- unsupported 8-cation-layer HfO<sub>2</sub> (110) slab cleaved from the monoclinic P21/c phase, NH-for-O exchange at a coverage of 3 per 38 Å² on each surface: one-shot HSE06 on r²SCAN+rVV10 orbitals and geometries (remark: not checked against measurements) surface formation energy (mean of both faces, relative to the crystal and free NH3 and H2O at 0 K) 2.92 J/m2, E<sub>rel</sub> w.r.t. bulk monoclinic P21/c, NH<sub>3</sub>(g) and H<sub>2</sub>O(g) at 0 K 864.4 meV per cation, reaction energy ΔE per replacement of O with NH on the pristine film, consuming NH<sub>3</sub> and releasing H<sub>2</sub>O (negative if favourable) 1.111 eV
- free-standing (110) slab of tetragonal (P42/nmc) Hf<sub>0.5</sub>Zr<sub>0.5</sub>O<sub>2</sub> with 2 cation layers, Miller indices refer to a 3.6 × 3.6 × 5.2 Å cell, alternating Hf and Zr planes, clean surfaces, symmetry-constrained: PBEsol on r²SCAN+rVV10 geometries (remark: not checked against measurements; keeps its phase only while its symmetry is held) surface formation energy (mean of both faces) 2.89 J/m2, energy above the bulk monoclinic (P21/c) polymorph 2475.1 meV per cation, absolute vacuum-level difference between the two surfaces 0.00 eV
- free-standing (112) slab of tetragonal (P42/nmc) ZrO<sub>2</sub> with 8 cation layers, indexing cell: 3.6 × 3.6 × 5.2 Å, surface substitution: O → 2 Cl, count on each face: 1 per 37 Å² cell: one-shot HSE06 on r²SCAN+rVV10 orbitals and geometries (remark: not checked against measurements; it may have no barrier to the lower form; only metastable) surface formation energy (mean of both faces, relative to the crystal and free HCl and H2O at 0 K) 0.43 J/m2, E<sub>rel</sub> w.r.t. bulk monoclinic P21/c, HCl(g) and H<sub>2</sub>O(g) at 0 K 221.3 meV per cation, total-energy change per oxygen atom of the bare film replaced by 2 Cl, with uptake of HCl and release of H<sub>2</sub>O (exothermic if negative) -2.708 eV, ionisation potential shift relative to the clean slab (measured from the bulk valence band maximum, averaged over the two faces) 2.91 eV